DFT results

According to r2SCAN+U, Sr3NiO4 (space group R-3c) has a computed least direct gap of 2.24 eV.
According to r2SCAN+rVV10, ScIrS3 (space group R-3) has a computed least direct gap of 1.03 eV.
According to r2SCAN+rVV10, SnIr2O6 (space group No. 60) has a computed least direct gap of 0.26 eV.
According to HSE, RbNbO3 (space group R-3) has a computed least direct gap of 5.49 eV.
According to HSE, MgBe4O5 (space group No. 160) has a computed least direct gap of 6.20 eV.
According to HSE, Li2CaC4 (space group No. 62) has a computed least direct gap of 4.40 eV.
At the HSE level, Ag4TeO5 (space group No. 87) shows a computed least direct gap of 1.01 eV.
According to r2SCANh, Zn4SbSe2I (space group No. 121) has a computed least direct gap of 1.76 eV, a computed band gap with spin-orbit coupling of 1.54 eV, a density of 5.24 g/cm³ and an energy above competing phases of 46 meV/atom.